Computed values

| formula | case | method | remark | bottleneck energy of the easiest permeation path through the glass, relative to the permeant in vacuum [eV] | diffusion barrier (highest point on the lowest-barrier path through the glass, relative to the lowest-energy site) [eV] | zero-point energy correction to the permeation barrier [eV] |
|---|---|---|---|---|---|---|
| amorphous SiO2 structure of typical density obtained via bond-switching moves | one H2 molecule, single-cell bottleneck in a ring containing 7 silicon and 7 oxygen atoms, center-to-nearest-atom distance 2.39 Å in the pristine glass, closest approach 2.39 Å between H and O | r2SCAN+rVV10 | this method missed its lab check on average over such films; the glass is a bond-switching model | 0.17 | 0.31 | 0.09 |